{"compound": "perovskite CaTiO3", "space_group": "Pnma, no. 62", "system": "Nb-on-Ti substitution", "method": "r2SCAN with HSE06 band edges", "remark": "further charges may be stable; By its imaginary polar vibration the perfect crystal would distort at 0 K, and these numbers are for the undistorted form", "ε(0/1+) − E_v [eV]": 3.92, "E_c − ε(0/1+) [eV]": 0.00}
{"compound": "Ca5MgTe6", "space_group": "C2/m, no. 12", "system": "Mg vacancy", "method": "r2SCAN+rVV10 with HSE06 band edges", "ε(2−/1−) − E_v [eV]": 0.40, "E_c − ε(2−/1−) [eV]": 1.97}
{"compound": "Mg8B5N10I", "space_group": "Imma, no. 74", "system": "I vacancy", "method": "DFT-HSE06", "ε(0/1+) − E_v [eV]": 3.07, "E_c − ε(0/1+) [eV]": 0.86, "ε(1−/0) − E_v [eV]": 3.89, "E_c − ε(1−/0) [eV]": 0.04}
{"compound": "CdSiAsP", "space_group": "Cc, no. 9", "system": "Si vacancy", "method": "DFT-HSE06", "remark": "further charges may be stable", "ε(1+/2+) − E_v [eV]": 0.54, "E_c − ε(1+/2+) [eV]": 1.28, "ε(0/1+) − E_v [eV]": 0.65, "E_c − ε(0/1+) [eV]": 1.17, "ε(2−/0) − E_v [eV]": 1.31, "E_c − ε(2−/0) [eV]": 0.51}